Relaxed structures from a DFT study of the step O-H* + O-Ru(EtCp)* → (O)2Ru* + EtCpH (earlier: Ru(EtCp)(dmpd) binds at O-H and loses dmpd as Hdmpd; dmpd = 2,4-dimethylpentadienyl) on amorphous SiO2 with 4.1 OH per nm²

They can include metastable forms, forms that only their symmetry keeps from distorting, and reference structures, such as a clean host or a free molecule. Many lattices were held, and may come from another functional. Learned potentials proposed many of the starting structures, and made any amorphous part.

A slab (7 C, 20 H, 60 O, 1 Ru and 29 Si atoms), relaxed in r2SCAN+rVV10 with the first 34 atoms held:
117
Lattice="12.0481 0 0 -0.1842 12.0409 0 0 0 23" pbc="T T F"
H 6.495 8.504 4.75
H 5.891 4.253 4.939
H 1.397 2.37 4.971
H 11.44 11.547 4.986
O 0.269 11.59 5.368
O 0.771 2.226 5.683
O 8.161 3.645 5.842
H 10.634 4.226 5.962
Si 6.606 3.958 6.186
Si 6.571 8.685 6.199
Si 0.771 0.764 6.404
O 7.192 10.182 6.494
H 2.94 4.14 6.634
Si 9.444 3.98 6.777
O 7.549 7.546 6.842
O 5.076 8.57 6.836
O 5.941 2.668 6.898
O 2.237 0.405 6.96
O 6.488 5.182 7.231
O 9.145 0.083 7.454
O 11.695 0.874 7.534
O 9.067 5.368 7.56
O 3.884 10.753 7.625
O 9.703 2.679 7.701
Si 7.654 6.183 7.718
Si 7.948 10.878 7.75
Si 3.326 0.06 8.096
Si 10.2 1.178 8.051
Si 4.285 9.267 8.062
O 8.806 9.659 8.397
O 2.968 8.441 8.585
O 6.863 11.426 8.851
O 5.329 9.28 9.312
O 2.308 11.819 9.435
Si 3.013 4.292 8.077
O 3.003 5.889 8.211
O 4.471 1.165 8.412
Si 5.364 2.518 8.42
O 4.383 3.752 8.739
O 1.805 3.573 8.888
O 7.336 6.427 9.288
Si 2.845 7.02 9.321
O 6.527 2.635 9.558
O 10.359 1.094 9.652
O 1.394 6.797 10.016
Si 9.19 9.487 9.969
O 10.674 10.021 10.244
O 11.738 3.272 10.302
O 4.127 7.028 10.331
Si 1.307 3.305 10.409
O 9.051 3.195 10.503
O 9.013 7.975 10.481
Si 7.105 11.505 10.457
Si 7.621 2.442 10.745
Si 10.453 2.368 10.656
Si 7.672 7.087 10.719
Si 4.964 8.395 10.66
O 7.985 0.872 10.753
Si 2.01 0.285 10.889
O 8.162 10.364 10.858
O 1.966 1.918 10.97
O 0.324 11.809 11.109
O 6.41 7.988 11.24
O 1.704 4.575 11.366
Si 1.156 6.111 11.473
Si 11.438 10.583 11.549
O 5.859 11.383 11.488
O 3.987 9.255 11.613
O 7.969 6.053 11.914
O 2.745 11.607 12.02
O 11.689 6.12 12.064
O 0.254 9.327 12.079
O 10.701 1.842 12.158
O 7.162 2.757 12.262
O 1.941 7.156 12.459
O 10.402 11.216 12.648
Si 3.358 10.266 12.711
Si 1.143 8.438 13.108
Si 5.922 11.35 13.142
Si 10.3 0.693 13.213
H 4.987 4.048 13.357
H 3.228 4.222 13.418
H 8.011 10.658 13.439
O 8.72 0.833 13.507
H 3.954 2.619 13.524
Si 8.171 6.365 13.509
Si 7.435 1.866 13.624
Si 11.305 6.424 13.645
O 2.278 9.466 13.634
O 7.118 10.341 13.628
O 6.214 0.796 13.736
O 9.734 6.713 13.731
O 4.552 10.712 13.692
C 4.074 3.664 13.822
H 7.198 8.59 13.761
O 7.26 7.648 14.023
O 0.091 7.754 14.136
H 3.342 6.466 14.288
O 11.212 0.997 14.515
O 7.546 5.274 14.479
H 11.369 4.358 14.557
O 11.798 5.216 14.597
H 7.565 3.798 14.758
O 7.579 2.794 14.898
C 3.896 6.403 15.215
H 11.048 0.518 15.329
C 4.149 3.784 15.34
Ru 5.986 6.419 15.288
H 4.953 3.149 15.728
H 3.214 3.413 15.784
C 4.374 5.18 15.824
H 4.119 8.558 15.801
C 4.307 7.515 16.016
C 5.114 5.562 16.987
C 5.086 7 17.094
H 5.635 4.883 17.649
H 5.584 7.589 17.852

A slab (7 C, 20 H, 60 O, 1 Ru and 29 Si atoms), relaxed in rev-vdW-DF2 with the first 34 atoms held:
117
Lattice="12.0481 0 0 -0.1842 12.0409 0 0 0 23" pbc="T T F"
H 6.495 8.504 4.75
H 5.891 4.253 4.939
H 1.397 2.37 4.971
H 11.44 11.547 4.986
O 0.269 11.59 5.368
O 0.771 2.226 5.683
O 8.161 3.645 5.842
H 10.634 4.226 5.962
Si 6.606 3.958 6.186
Si 6.571 8.685 6.199
Si 0.771 0.764 6.404
O 7.192 10.182 6.494
H 2.94 4.14 6.634
Si 9.444 3.98 6.777
O 7.549 7.546 6.842
O 5.076 8.57 6.836
O 5.941 2.668 6.898
O 2.237 0.405 6.96
O 6.488 5.182 7.231
O 9.145 0.083 7.454
O 11.695 0.874 7.534
O 9.067 5.368 7.56
O 3.884 10.753 7.625
O 9.703 2.679 7.701
Si 7.654 6.183 7.718
Si 7.948 10.878 7.75
Si 3.326 0.06 8.096
Si 10.2 1.178 8.051
Si 4.285 9.267 8.062
O 8.806 9.659 8.397
O 2.968 8.441 8.585
O 6.863 11.426 8.851
O 5.329 9.28 9.312
O 2.308 11.819 9.435
Si 2.997 4.288 8.079
O 2.935 5.894 8.202
O 4.476 1.17 8.432
Si 5.366 2.534 8.436
O 4.386 3.783 8.761
O 1.792 3.534 8.885
O 7.324 6.41 9.302
Si 2.821 7.02 9.339
O 6.53 2.658 9.585
O 10.361 1.093 9.667
Si 9.204 9.474 9.976
O 1.366 6.826 10.063
O 10.699 10.015 10.247
O 11.74 3.295 10.332
O 4.129 6.998 10.335
Si 1.32 3.301 10.432
O 9.051 3.221 10.541
O 9.04 7.947 10.492
Si 7.105 11.5 10.473
Si 10.455 2.373 10.685
Si 7.679 7.068 10.742
Si 4.962 8.383 10.67
O 7.987 0.876 10.791
Si 7.614 2.457 10.79
Si 2.032 0.278 10.913
O 8.171 10.351 10.88
O 1.993 1.918 11.012
O 0.339 11.801 11.153
O 6.417 7.989 11.267
O 1.743 4.577 11.388
Si 1.157 6.108 11.524
O 5.855 11.368 11.519
O 3.966 9.231 11.634
Si 11.445 10.564 11.584
O 7.968 6.031 11.955
O 11.683 6.093 12.132
O 0.246 9.287 12.12
O 2.783 11.614 12.055
O 10.718 1.847 12.197
O 7.15 2.774 12.319
O 1.96 7.136 12.531
O 10.398 11.194 12.693
Si 3.368 10.251 12.754
Si 1.144 8.422 13.178
Si 5.942 11.335 13.186
Si 10.32 0.689 13.261
H 4.774 4.027 13.444
H 8.059 10.66 13.486
O 8.73 0.83 13.569
Si 8.146 6.367 13.563
Si 7.435 1.872 13.688
H 3.815 2.553 13.746
H 3.009 4.135 13.677
Si 11.295 6.403 13.725
O 2.272 9.475 13.702
O 7.159 10.33 13.675
O 4.578 10.667 13.749
O 6.205 0.791 13.792
O 9.717 6.728 13.802
H 7.188 8.619 13.824
C 3.921 3.617 14.012
O 7.215 7.655 14.066
O 0.094 7.737 14.228
H 3.282 6.433 14.408
O 7.508 5.277 14.549
O 11.26 0.997 14.56
H 11.345 4.312 14.629
O 11.772 5.182 14.692
H 7.555 3.814 14.833
O 7.578 2.796 14.98
C 3.859 6.4 15.332
H 11.127 0.486 15.372
Ru 5.96 6.439 15.355
C 4.134 3.777 15.519
H 4.99 3.162 15.848
H 4.069 8.584 15.863
C 4.366 5.192 15.959
H 3.245 3.391 16.056
C 4.277 7.541 16.098
C 5.132 5.611 17.099
C 5.09 7.058 17.174
H 5.677 4.949 17.772
H 5.6 7.674 17.914

A slab (7 C, 20 H, 60 O, 1 Ru and 29 Si atoms), relaxed in PBEsol with the first 34 atoms held:
117
Lattice="12.0481 0 0 -0.1842 12.0409 0 0 0 23" pbc="T T F"
H 6.495 8.504 4.75
H 5.891 4.253 4.939
H 1.397 2.37 4.971
H 11.44 11.547 4.986
O 0.269 11.59 5.368
O 0.771 2.226 5.683
O 8.161 3.645 5.842
H 10.634 4.226 5.962
Si 6.606 3.958 6.186
Si 6.571 8.685 6.199
Si 0.771 0.764 6.404
O 7.192 10.182 6.494
H 2.94 4.14 6.634
Si 9.444 3.98 6.777
O 7.549 7.546 6.842
O 5.076 8.57 6.836
O 5.941 2.668 6.898
O 2.237 0.405 6.96
O 6.488 5.182 7.231
O 9.145 0.083 7.454
O 11.695 0.874 7.534
O 9.067 5.368 7.56
O 3.884 10.753 7.625
O 9.703 2.679 7.701
Si 7.654 6.183 7.718
Si 7.948 10.878 7.75
Si 3.326 0.06 8.096
Si 10.2 1.178 8.051
Si 4.285 9.267 8.062
O 8.806 9.659 8.397
O 2.968 8.441 8.585
O 6.863 11.426 8.851
O 5.329 9.28 9.312
O 2.308 11.819 9.435
Si 3.003 4.291 8.09
O 2.96 5.897 8.209
O 4.474 1.169 8.414
Si 5.365 2.529 8.429
O 4.389 3.775 8.762
O 1.796 3.561 8.907
O 7.333 6.408 9.301
Si 2.834 7.022 9.344
O 6.528 2.633 9.576
O 10.372 1.092 9.661
Si 9.198 9.476 9.975
O 1.388 6.81 10.073
O 11.74 3.292 10.344
O 4.132 7.01 10.344
O 10.691 10.008 10.256
Si 1.317 3.306 10.445
O 9.052 3.209 10.52
O 9.037 7.95 10.477
Si 7.11 11.493 10.471
Si 10.454 2.366 10.677
Si 7.678 7.081 10.734
Si 4.963 8.392 10.666
O 8.007 0.861 10.772
Si 7.624 2.435 10.767
Si 2.021 0.279 10.904
O 8.163 10.34 10.881
O 1.982 1.916 11.006
O 0.33 11.801 11.135
O 6.415 7.991 11.257
O 1.742 4.568 11.414
Si 1.182 6.107 11.54
O 5.865 11.378 11.522
O 3.985 9.245 11.637
Si 11.447 10.564 11.58
O 7.969 6.061 11.959
O 2.767 11.613 12.042
O 11.71 6.101 12.144
O 0.26 9.296 12.11
O 10.699 1.84 12.189
O 7.155 2.755 12.288
O 1.981 7.142 12.538
Si 3.369 10.265 12.742
O 10.411 11.192 12.695
Si 1.158 8.431 13.163
Si 5.936 11.353 13.185
Si 10.316 0.682 13.25
O 8.723 0.804 13.561
Si 8.166 6.403 13.556
H 8.027 10.751 13.597
Si 7.447 1.875 13.663
Si 11.314 6.432 13.725
O 2.284 9.482 13.689
O 7.14 10.346 13.696
O 4.563 10.704 13.741
O 6.213 0.806 13.793
H 4.707 4.088 13.818
O 9.737 6.754 13.781
H 7.222 8.667 13.851
O 7.254 7.693 14.08
H 2.98 4.226 14.243
O 0.109 7.764 14.221
H 3.776 2.636 14.272
O 11.243 1.003 14.549
C 3.921 3.706 14.492
O 7.541 5.31 14.551
H 11.318 4.375 14.682
O 11.771 5.232 14.719
H 7.582 3.862 14.769
H 3.379 6.534 14.837
O 7.616 2.834 14.92
H 11.134 0.464 15.347
Ru 6.131 6.521 15.486
C 4.061 6.524 15.691
C 4.311 3.912 15.949
H 4.365 8.721 16.103
H 5.195 3.294 16.191
C 4.613 5.33 16.305
C 4.582 7.681 16.357
H 3.493 3.555 16.607
C 5.513 5.776 17.328
C 5.506 7.223 17.35
H 6.124 5.128 17.959
H 6.111 7.857 18.002

A slab (10 H, 60 O, 1 Ru and 29 Si atoms, net moment 4 μB), relaxed in r2SCAN+rVV10 with the first 34 atoms held:
100
Lattice="12.0481 0 0 -0.1842 12.0409 0 0 0 21" pbc="T T F"
H 6.495 8.504 4.75
H 5.891 4.253 4.939
H 1.397 2.37 4.971
H 11.44 11.547 4.986
O 0.269 11.59 5.368
O 0.771 2.226 5.683
O 8.161 3.645 5.842
H 10.634 4.226 5.962
Si 6.606 3.958 6.186
Si 6.571 8.685 6.199
Si 0.771 0.764 6.404
O 7.192 10.182 6.494
H 2.94 4.14 6.634
Si 9.444 3.98 6.777
O 7.549 7.546 6.842
O 5.076 8.57 6.836
O 5.941 2.668 6.898
O 2.237 0.405 6.96
O 6.488 5.182 7.231
O 9.145 0.083 7.454
O 11.695 0.874 7.534
O 9.067 5.368 7.56
O 3.884 10.753 7.625
O 9.703 2.679 7.701
Si 7.654 6.183 7.718
Si 7.948 10.878 7.75
Si 3.326 0.06 8.096
Si 10.2 1.178 8.051
Si 4.285 9.267 8.062
O 8.806 9.659 8.397
O 2.968 8.441 8.585
O 6.863 11.426 8.851
O 5.329 9.28 9.312
O 2.308 11.819 9.435
Si 3.027 4.288 8.073
O 3.051 5.886 8.203
O 4.475 1.158 8.408
Si 5.365 2.51 8.412
O 4.389 3.74 8.746
O 1.812 3.565 8.866
O 7.335 6.396 9.297
Si 2.859 7.014 9.31
O 6.552 2.62 9.516
O 10.358 1.099 9.652
O 1.399 6.763 9.973
Si 9.19 9.505 9.954
O 11.754 3.278 10.291
O 4.129 7.042 10.337
O 10.66 10.034 10.274
Si 1.325 3.296 10.392
O 9.02 7.981 10.422
O 9.06 3.196 10.476
Si 7.088 11.502 10.48
Si 7.629 2.449 10.712
Si 10.466 2.378 10.652
Si 7.706 7.067 10.708
Si 4.979 8.398 10.677
O 7.972 0.873 10.784
Si 1.976 0.27 10.879
O 8.136 10.335 10.858
O 1.96 1.903 10.957
O 0.288 11.811 11.107
O 1.773 4.559 11.334
O 6.426 7.937 11.264
Si 1.188 6.083 11.437
O 5.859 11.38 11.53
Si 11.384 10.62 11.599
O 4.053 9.248 11.687
O 8.162 6.106 11.925
O 11.729 6.008 12.045
O 2.684 11.554 11.99
O 10.702 1.877 12.16
O 7.12 2.851 12.192
O 0.14 9.349 12.193
O 1.915 7.182 12.4
H 8.984 8.811 12.51
O 10.318 11.291 12.636
Si 3.32 10.26 12.733
Si 1.084 8.404 13.12
Si 10.243 0.759 13.231
Si 5.861 11.432 13.2
O 9.098 8.275 13.3
Si 8.624 6.676 13.392
O 8.697 1.059 13.579
Si 7.363 1.991 13.571
O 2.241 9.426 13.629
O 6.144 0.93 13.679
Si 11.518 6.138 13.683
O 4.434 10.856 13.717
O 7.001 10.503 13.83
O 9.937 5.92 13.949
O 0.08 7.603 14.129
O 7.389 6.711 14.423
Ru 6.938 8.645 14.351
O 11.197 1.012 14.518
H 0.003 4.121 14.506
O 0.32 5.028 14.489
H 7.053 3.889 14.736
O 7.437 3.011 14.814
H 11.042 0.51 15.319

A slab (10 H, 60 O, 1 Ru and 29 Si atoms, net moment 4 μB), relaxed in rev-vdW-DF2 with the first 34 atoms held:
100
Lattice="12.0481 0 0 -0.1842 12.0409 0 0 0 21" pbc="T T F"
H 6.495 8.504 4.75
H 5.891 4.253 4.939
H 1.397 2.37 4.971
H 11.44 11.547 4.986
O 0.269 11.59 5.368
O 0.771 2.226 5.683
O 8.161 3.645 5.842
H 10.634 4.226 5.962
Si 6.606 3.958 6.186
Si 6.571 8.685 6.199
Si 0.771 0.764 6.404
O 7.192 10.182 6.494
H 2.94 4.14 6.634
Si 9.444 3.98 6.777
O 7.549 7.546 6.842
O 5.076 8.57 6.836
O 5.941 2.668 6.898
O 2.237 0.405 6.96
O 6.488 5.182 7.231
O 9.145 0.083 7.454
O 11.695 0.874 7.534
O 9.067 5.368 7.56
O 3.884 10.753 7.625
O 9.703 2.679 7.701
Si 7.654 6.183 7.718
Si 7.948 10.878 7.75
Si 3.326 0.06 8.096
Si 10.2 1.178 8.051
Si 4.285 9.267 8.062
O 8.806 9.659 8.397
O 2.968 8.441 8.585
O 6.863 11.426 8.851
O 5.329 9.28 9.312
O 2.308 11.819 9.435
Si 3.012 4.284 8.075
O 2.984 5.892 8.192
O 4.48 1.162 8.43
Si 5.367 2.525 8.428
O 4.393 3.772 8.77
O 1.801 3.522 8.861
O 7.323 6.378 9.311
Si 2.835 7.015 9.327
O 6.56 2.643 9.536
O 10.361 1.098 9.668
O 1.368 6.793 10.017
Si 9.203 9.492 9.963
O 11.76 3.301 10.319
O 4.129 7.015 10.344
O 10.683 10.03 10.283
Si 1.342 3.291 10.414
O 9.047 7.953 10.434
O 9.064 3.224 10.509
Si 7.089 11.499 10.497
Si 10.471 2.385 10.679
Si 7.713 7.049 10.729
Si 4.977 8.387 10.689
O 7.977 0.878 10.821
Si 7.627 2.467 10.751
Si 1.997 0.263 10.903
O 8.141 10.32 10.882
O 1.991 1.904 11
O 0.299 11.808 11.149
O 1.82 4.562 11.349
O 6.433 7.937 11.29
Si 1.193 6.078 11.484
Si 11.388 10.606 11.638
O 5.859 11.37 11.567
O 4.039 9.226 11.712
O 8.16 6.081 11.963
O 2.718 11.559 12.025
O 11.731 5.972 12.111
O 10.719 1.885 12.199
O 7.11 2.878 12.24
O 0.129 9.316 12.241
O 1.937 7.164 12.467
H 8.957 8.819 12.566
O 10.312 11.279 12.684
Si 3.328 10.247 12.78
Si 1.084 8.384 13.191
Si 10.258 0.764 13.283
O 9.128 8.266 13.349
Si 5.877 11.429 13.251
Si 8.618 6.664 13.44
O 8.705 1.074 13.645
Si 7.361 2.014 13.631
O 6.136 0.939 13.737
O 2.237 9.43 13.7
Si 11.519 6.096 13.763
O 4.452 10.828 13.782
O 7.034 10.504 13.895
O 9.922 5.884 14.024
O 0.086 7.572 14.218
Ru 6.957 8.649 14.435
O 7.37 6.706 14.481
O 11.236 1.024 14.568
H -0.018 4.058 14.597
O 0.315 4.971 14.581
H 7.037 3.926 14.805
O 7.431 3.041 14.885
H 11.095 0.506 15.375

A slab (10 H, 60 O, 1 Ru and 29 Si atoms, net moment 4 μB), relaxed in PBEsol with the first 34 atoms held:
100
Lattice="12.0481 0 0 -0.1842 12.0409 0 0 0 21" pbc="T T F"
H 6.495 8.504 4.75
H 5.891 4.253 4.939
H 1.397 2.37 4.971
H 11.44 11.547 4.986
O 0.269 11.59 5.368
O 0.771 2.226 5.683
O 8.161 3.645 5.842
H 10.634 4.226 5.962
Si 6.606 3.958 6.186
Si 6.571 8.685 6.199
Si 0.771 0.764 6.404
O 7.192 10.182 6.494
H 2.94 4.14 6.634
Si 9.444 3.98 6.777
O 7.549 7.546 6.842
O 5.076 8.57 6.836
O 5.941 2.668 6.898
O 2.237 0.405 6.96
O 6.488 5.182 7.231
O 9.145 0.083 7.454
O 11.695 0.874 7.534
O 9.067 5.368 7.56
O 3.884 10.753 7.625
O 9.703 2.679 7.701
Si 7.654 6.183 7.718
Si 7.948 10.878 7.75
Si 3.326 0.06 8.096
Si 10.2 1.178 8.051
Si 4.285 9.267 8.062
O 8.806 9.659 8.397
O 2.968 8.441 8.585
O 6.863 11.426 8.851
O 5.329 9.28 9.312
O 2.308 11.819 9.435
Si 3.016 4.286 8.084
O 3.008 5.894 8.196
O 4.479 1.162 8.411
Si 5.366 2.522 8.423
O 4.394 3.764 8.77
O 1.8 3.548 8.876
O 7.335 6.385 9.307
Si 2.845 7.015 9.328
O 6.55 2.625 9.54
O 10.361 1.093 9.663
O 1.381 6.78 10.012
Si 9.199 9.499 9.962
O 11.753 3.293 10.321
O 10.678 10.027 10.283
Si 1.331 3.295 10.419
O 4.127 7.023 10.351
O 9.041 7.964 10.436
O 9.058 3.209 10.501
Si 7.089 11.492 10.493
Si 10.464 2.375 10.674
Si 7.626 2.45 10.745
Si 7.708 7.063 10.725
Si 4.972 8.395 10.683
O 7.979 0.867 10.813
Si 1.987 0.267 10.894
O 8.141 10.32 10.883
O 1.979 1.905 10.991
O 0.291 11.812 11.127
O 6.425 7.938 11.278
O 1.802 4.558 11.364
Si 1.199 6.081 11.483
Si 11.39 10.61 11.628
O 5.863 11.36 11.562
O 4.043 9.238 11.706
O 8.156 6.1 11.959
O 2.702 11.56 12.015
O 11.737 5.993 12.103
O 10.711 1.877 12.19
O 7.113 2.862 12.231
O 0.145 9.332 12.223
O 1.944 7.172 12.457
H 8.938 8.816 12.512
O 10.323 11.277 12.679
Si 3.325 10.255 12.766
Si 1.094 8.396 13.168
Si 5.87 11.423 13.241
Si 10.255 0.756 13.272
O 9.109 8.298 13.32
Si 8.621 6.694 13.426
O 8.701 1.051 13.629
Si 7.363 1.993 13.614
O 6.134 0.929 13.723
Si 11.525 6.135 13.749
O 2.244 9.433 13.685
O 4.439 10.845 13.769
O 7.013 10.499 13.902
O 9.931 5.928 14.005
O 0.091 7.606 14.201
Ru 6.979 8.652 14.406
O 7.387 6.727 14.48
O 11.218 1.024 14.56
H -0.023 4.11 14.6
O 0.311 5.023 14.586
H 7.043 3.898 14.783
O 7.432 3.011 14.87
H 11.055 0.516 15.37
